pyrochlore Lu2V2O7, uniaxially strained by -1.2% along [110]
functional: MACE-MPA-0 (machine-learned potential)
E_strain: 1.114 meV per atom
axial stress under uniaxial loading (tensile positive): -2.645 GPa

MgZn3Se3Te (Amm2), +1.5% (001) biaxial strain
functional: r2SCAN
E_strain: 2.297 meV per atom
mean in-plane stress σ∥ (positive = tensile): 0.964 GPa

AgCu5 (P4/mmm), uniaxially strained by +0.75% along [110]
functional: PET-OMAD-S (machine-learned potential)
E_strain: 0.222 meV per atom
axial stress under uniaxial loading (tensile positive): 0.780 GPa

Mg2SeTe (R-3m), +1% uniaxial strain along [1-100]
functional: LDA
E_strain: 0.640 meV per atom
axial stress under uniaxial loading (tensile positive): 0.945 GPa